First-principles data

## Ta₂ZrN₃ [P6̄2m]
PET-OMAD-S (machine-learned potential) results
energy of formation: -1.4 eV per atom

## Pt₂PBr [R3m]
GGA-PBE results
remark: doubtful: it includes the strain energy of another functional's geometry
energy of formation: -0.2 eV per atom

## Hf₂Ta₃C₅ [R3̄m]
GGA-PBEsol results
energy of formation: -0.9 eV per atom

## WC-type molybdenum monocarbide
DFT-LDA results
remark: doubtful: it includes the strain energy of another functional's geometry
energy of formation: -0.2 eV per atom
measured: formation enthalpy = -8.4 kJ/mol (simple hexagonal, 298 K)

## InBP2 [R3m]
r2SCAN+rVV10 results
remark: doubtful: it includes the strain energy of another functional's geometry
energy of formation: 0.1 eV per atom

## SnSi₅ [Imm2]
DFT-LDA results
remark: doubtful: it includes the strain energy of another functional's geometry
energy of formation: 0.1 eV per atom

## ZrSnGe2O8 [P-1]
vdW-DF-cx results
energy of formation: -2.2 eV per atom

## ordered Hf₀.₇₅Zr₀.₂₅S₂ [P3̄m1]
PBE+D3(BJ) results
energy of formation: -1.7 eV per atom

## ordered Ta₀.₅Nb₀.₅Sb [Imm2]
DFT-LDA results
remark: doubtful: it includes the strain energy of another functional's geometry
energy of formation: -0.1 eV per atom

## alpha-germanium telluride
rSCAN results
remark: doubtful: it includes the strain energy of another functional's geometry
energy of formation: 0.0 eV per atom
measured: formation enthalpy = -33.5 kJ/mol, or -0.174 eV/atom

## chalcopyrite magnesium silicon nitride [I4̄2d]
GGA-PBE results
remark: doubtful: it includes the strain energy of another functional's geometry
energy of formation: -1.2 eV per atom

## Ge₂PBr [Pmn2₁], two-dimensional structure, number of layers: 1
rev-vdW-DF2 results
energy of formation: -0.2 eV per atom